DFT results

Crystal & System & Theory & Remark & Energy relative to the wurtzite film [meV per formula unit] \\
\hline
layered hexagonal phase of AlN with a gadolinium cation fraction of 16.7%, constrained to stay flat & Al$_{40}$Gd$_8$N$_{48}$ SQS supercell, one configuration, coherent with wurtzite (0001) at +2% biaxial strain & r2SCAN+rVV10 & not checked against measurements & 311.1 \\
layered hexagonal phase of AlN with a scandium cation fraction of 16.7%, constrained to stay flat & Al$_{40}$Sc$_8$N$_{48}$ SQS supercell, one configuration, coherent with wurtzite (0001) at 0% biaxial strain & HSE06 on r2SCAN+rVV10 geometries & not checked against measurements & 327.2 \\
layered hexagonal (held flat) Al0.75Sc0.25N with La on 16.7% of the cation sites & clamped to the wurtzite phase's (0001) plane at +2% biaxial strain, one quasi-random Al28Sc12La8N48 cell & r²SCAN & not checked against measurements & 225.7 \\
layered hexagonal phase of GaN with a gadolinium cation fraction of 8.33%, constrained to stay flat & Ga$_{44}$Gd$_4$N$_{48}$ SQS supercell, one configuration, coherent with wurtzite (0001) at -3% biaxial strain & GGA-PBEsol & not checked against measurements & 563.1 \\
layered hexagonal phase of AlN with a lutetium cation fraction of 33.3%, constrained to stay flat & Al$_{32}$Lu$_{16}$N$_{48}$ SQS supercell, one configuration, coherent with wurtzite (0001) at -3% biaxial strain & GGA-PBEsol & not checked against measurements & 494.8 \\
layered hexagonal phase of GaN with a boron cation fraction of 8.33%, constrained to stay flat & Ga$_{44}$B$_4$N$_{48}$ SQS supercell, one configuration, coherent with wurtzite (0001) at 0% biaxial strain & GGA-PBEsol & not checked against measurements & 468.7 \\
layered hexagonal (held flat) GaN with Sc on 8.33% of the cation sites & clamped to the wurtzite phase's (0001) plane at -3% biaxial strain, one quasi-random Ga44Sc4N48 cell & HSE06 on r2SCAN+rVV10 geometries & not checked against measurements & 630.3 \\
layered hexagonal (held flat) Al0.67Sc0.33N with La on 16.7% of the cation sites & clamped to the wurtzite phase's (0001) plane at 0% biaxial strain, one quasi-random Al24Sc16La8N48 cell & GGA-PBEsol & not checked against measurements & 215.0 \\
layered hexagonal (held flat) GaN with Sc on 41.7% of the cation sites & clamped to the wurtzite phase's (0001) plane at 0% biaxial strain, one quasi-random Ga28Sc20N48 cell & HSE06 on r2SCAN+rVV10 geometries & not checked against measurements & 268.4 \\
layered hexagonal (held flat) Al0.67Sc0.33N with Ga on 16.7% of the cation sites & clamped to the wurtzite phase's (0001) plane at 0% biaxial strain, one quasi-random Al24Sc16Ga8N48 cell & GGA-PBEsol & not checked against measurements & 230.5 \\
Ca-Si co-doped h-BN-like AlN (8.33% Ca, 8.33% Si of cation sites), constrained to be planar & Al$_{40}$Ca$_4$Si$_4$N$_{48}$ SQS supercell, one configuration, coherent with wurtzite (0001) at +3% biaxial strain & GGA-PBEsol & not checked against measurements & 212.5 \\
layered hexagonal phase of AlN with an yttrium cation fraction of 16.7%, constrained to stay flat & Al$_{40}$Y$_8$N$_{48}$ SQS supercell, one configuration, coherent with wurtzite (0001) at +3% biaxial strain & GGA-PBEsol & not checked against measurements & 181.8 \\
layered hexagonal phase of GaN with a scandium cation fraction of 50%, constrained to stay flat & Ga$_{24}$Sc$_{24}$N$_{48}$ SQS supercell, one configuration, coherent with wurtzite (0001) at -3% biaxial strain & GGA-PBEsol & not checked against measurements & 346.0 \\
layered hexagonal (held flat) GaN with Lu on 8.33% of the cation sites & clamped to the wurtzite phase's (0001) plane at 0% biaxial strain, one quasi-random Ga44Lu4N48 cell & HSE06 on r2SCAN+rVV10 geometries & not checked against measurements & 516.6 \\
layered hexagonal phase of GaN with a lanthanum cation fraction of 33.3%, constrained to stay flat & Ga$_{32}$La$_{16}$N$_{48}$ SQS supercell, one configuration, coherent with wurtzite (0001) at +3% biaxial strain & HSE06 on r2SCAN+rVV10 geometries & not checked against measurements & 261.3 \\
layered hexagonal (held flat) AlN with Sc on 50% of the cation sites & clamped to the wurtzite phase's (0001) plane at -2% biaxial strain, one quasi-random Al24Sc24N48 cell & r2SCAN+rVV10 & not checked against measurements & 181.2 \\
layered hexagonal phase of AlN with a boron cation fraction of 8.33%, constrained to stay flat & Al$_{44}$B$_4$N$_{48}$ SQS supercell, one configuration, coherent with wurtzite (0001) at -3% biaxial strain & r²SCAN & not checked against measurements & 579.2 \\
layered hexagonal phase of GaN with an yttrium cation fraction of 33.3%, constrained to stay flat & Ga$_{32}$Y$_{16}$N$_{48}$ SQS supercell, one configuration, coherent with wurtzite (0001) at 0% biaxial strain & r2SCAN+rVV10 & not checked against measurements & 328.2 \\
layered hexagonal phase of Al$_{0.67}$Sc$_{0.33}$N with an yttrium cation fraction of 8.33%, constrained to stay flat & Al$_{28}$Sc$_{16}$Y$_4$N$_{48}$ SQS supercell, one configuration, coherent with wurtzite (0001) at 0% biaxial strain & r2SCAN+rVV10 & not checked against measurements & 223.0 \\
layered hexagonal phase of Al$_{0.75}$Sc$_{0.25}$N with a gallium cation fraction of 16.7%, constrained to stay flat & Al$_{28}$Sc$_{12}$Ga$_8$N$_{48}$ SQS supercell, one configuration, coherent with wurtzite (0001) at 0% biaxial strain & HSE06 on r2SCAN+rVV10 geometries & not checked against measurements & 331.8 \\
layered hexagonal phase of GaN with a scandium cation fraction of 25%, constrained to stay flat & Ga$_{36}$Sc$_{12}$N$_{48}$ SQS supercell, one configuration, coherent with wurtzite (0001) at -1% biaxial strain & r²SCAN & not checked against measurements & 440.7 \\
layered hexagonal (held flat) Al0.75Sc0.25N with Ga on 8.33% of the cation sites & clamped to the wurtzite phase's (0001) plane at +3% biaxial strain, one quasi-random Al32Sc12Ga4N48 cell & r²SCAN & not checked against measurements & 136.3 \\
layered hexagonal (held flat) ZnO with Mg on 16.7% of the cation sites & clamped to the wurtzite phase's (0001) plane at -1% biaxial strain, one quasi-random Zn40Mg8O48 cell & GGA-PBEsol & not checked against measurements & 273.1 \\
layered hexagonal phase of GaN with a boron cation fraction of 4.17%, constrained to stay flat & Ga$_{46}$B$_2$N$_{48}$ SQS supercell, one configuration, coherent with wurtzite (0001) at +2% biaxial strain & HSE06 on r2SCAN+rVV10 geometries & not checked against measurements & 457.8 \\
Mg-Ta co-doped h-BN-like AlN (16.7% Mg, 8.33% Ta of cation sites), constrained to be planar & Al$_{36}$Mg$_8$Ta$_4$N$_{48}$ SQS supercell, one configuration, coherent with wurtzite (0001) at -1% biaxial strain & r²SCAN & not checked against measurements & 399.7 \\
Zn-Si co-doped h-BN-like AlN (8.33% Zn, 8.33% Si of cation sites), constrained to be planar & Al$_{40}$Zn$_4$Si$_4$N$_{48}$ SQS supercell, one configuration, coherent with wurtzite (0001) at -1% biaxial strain & HSE06 on r2SCAN+rVV10 geometries & not checked against measurements & 529.8 \\
layered hexagonal phase of Al$_{0.75}$Sc$_{0.25}$N with a boron cation fraction of 8.33%, constrained to stay flat & Al$_{32}$Sc$_{12}$B$_4$N$_{48}$ SQS supercell, one configuration, coherent with wurtzite (0001) at -1% biaxial strain & LDA & not checked against measurements & 212.6 \\
layered hexagonal phase of GaN with a boron cation fraction of 16.7%, constrained to stay flat & Ga$_{40}$B$_8$N$_{48}$ SQS supercell, one configuration, coherent with wurtzite (0001) at -3% biaxial strain & HSE06 on r2SCAN+rVV10 geometries & not checked against measurements & 424.8 \\
layered hexagonal (held flat) ZnO with Mg on 66.7% of the cation sites & clamped to the wurtzite phase's (0001) plane at +1% biaxial strain, one quasi-random Mg32Zn16O48 cell & LDA & not checked against measurements & 78.7 \\
layered hexagonal phase of AlN with a scandium cation fraction of 25%, constrained to stay flat & Al$_{36}$Sc$_{12}$N$_{48}$ SQS supercell, one configuration, coherent with wurtzite (0001) at +2% biaxial strain & r²SCAN & not checked against measurements & 165.6 \\
layered hexagonal phase of Al$_{0.75}$Sc$_{0.25}$N with a lanthanum cation fraction of 8.33%, constrained to stay flat & Al$_{32}$Sc$_{12}$La$_4$N$_{48}$ SQS supercell, one configuration, coherent with wurtzite (0001) at +2% biaxial strain & HSE06 on r2SCAN+rVV10 geometries & not checked against measurements & 222.9 \\
layered hexagonal phase of Al$_{0.67}$Sc$_{0.33}$N with a gallium cation fraction of 8.33%, constrained to stay flat & Al$_{28}$Sc$_{16}$Ga$_4$N$_{48}$ SQS supercell, one configuration, coherent with wurtzite (0001) at +1% biaxial strain & GGA-PBEsol & not checked against measurements & 147.1 \\